Calculations on Ge on the Zr site in m-ZrO2 (neutral charge state) with HSE yield a 4th shortest Ge–O interatomic distance of 1.93 Å, a Ge–O stretching force constant for the 4th nearest O atom of 4.4 eV/Å², a 5th shortest Ge–O interatomic distance of 1.96 Å, a Ge–O stretching force constant for the 5th nearest O atom of 3.0 eV/Å², a 6th shortest Ge–O interatomic distance of 2.23 Å and a Ge–O stretching force constant for the 6th nearest O atom of -4.6 eV/Å².